1. FrRb4H5 in Immm, (100) surface, 4.2 Å film: HSE06 surface energy 0.20 J/m2